Calculated properties

Calculations on the reaction Ge-O + CH3OH → Ge-OCH3 + H-O of one molecule with one Ge-O bond in vitreous GeO<sub>2</sub> (a single typical 1.74 Å bond between the attacked Ge (bound to 4 O) and the leaving O (bound to 2 Ge, bond angle 126°)) with transition-state theory on r2SCAN+rVV10 (remark: not checked against measurements; a learned potential made the glass; other bonds change too; the highest of 2 saddles; includes the molecule's move from another atom, where it may react more easily; no tunnelling or back reaction) yield a log10(A/s⁻¹) at 25 °C (ZPE term included in A) of 14.7, a log10 of the reaction rate constant k in s⁻¹ at 400 °C, starting from the molecular precursor state beside the bond of 3.1, a log10(A/s⁻¹) at 400 °C (ZPE term included in A) of 13.6, a log10 of the reaction rate constant k in s⁻¹ at 900 °C, starting from the molecular precursor state beside the bond of 7.2 and a log10(A/s⁻¹) at 900 °C (ZPE term included in A) of 13.3.